{"compound": "AgIn", "space_group": "Pm", "system": "biaxial ε∥ = +0.8%, (001) plane", "method": "GGA-PBEsol", "remark": "doubtful: this method may have relaxed the cell to another structure than the given one", "DOS within ~0.2 eV of EF [states/eV per atom]": 0.303}
{"compound": "BaSrRu₂O₆", "space_group": "Imm2", "method": "SevenNet-0 (machine-learned potential)", "V/N [Å³/atom]": 13.0}